Calculated properties

PBEsol+DMFT gives CrAlH6 (space group R-3, No. 148) a largest screened d-shell local moment in the paramagnetic phase of 3.258 Bohr magnetons and a largest instantaneous d-shell magnetic moment of 3.448 Bohr magnetons.